DFT results

YAlGe (Cmcm), (100) slab, d_slab = 6.1 Å
functional: DFT-PBE
specific surface energy: 1.16 J m⁻²

La2Bi (I4/mmm), (100) slab, d_slab = 4.6 Å
functional: DFT-PBEsol
specific surface energy: 0.91 J m⁻²

TiCrO4 (Cmmm), (010) slab, d_slab = 13.0 Å
functional: revPBE+U
remark: doubtful: it includes the strain energy of another functional's geometry
specific surface energy: 0.43 J m⁻²

AuS (P63mc), (10-10) surface, 13.2 Å film
functional: DFT (LDA)
remark: doubtful: it includes the strain energy of another functional's geometry
specific surface energy: 0.31 J m⁻²

FeNi2 (I4/mmm), (110) slab, d_slab = 5.3 Å
functional: DFT-PBE
specific surface energy: 2.28 J m⁻²

B3PAsSb (P3m1), (11-20) slab, d_slab = 3.4 Å
functional: WC
remark: doubtful: it includes the strain energy of another functional's geometry
specific surface energy: 1.11 J m⁻²

chalcopyrite CuInS2 (I-42d), (110) surface, 3.9 Å film
functional: PET-OMat-S (machine-learned potential)
specific surface energy: 0.33 J m⁻²

HfTiSe4 (Pc), (010) slab, d_slab = 12.9 Å
functional: MACE-MPA-0 (machine-learned potential)
specific surface energy: 0.59 J m⁻²

TiS (P-6m2), (11-20) surface, 9.8 Å film
functional: DFT (LDA)
specific surface energy: 2.25 J m⁻²

MnP-type CrP (Pnma), (001) slab, d_slab = 11.8 Å
functional: PET-OMAD-S (machine-learned potential)
specific surface energy: 2.48 J m⁻²

fcc Ir (Fm-3m), (001) surface, 9.6 Å film
functional: SevenNet-l3i5 (machine-learned potential)
specific surface energy: 2.68 J m⁻²

MgAg2Cd (Fm-3m), (110) slab, d_slab = 4.7 Å
functional: DFT-r2SCAN
remark: doubtful: it includes the strain energy of another functional's geometry
specific surface energy: 0.83 J m⁻²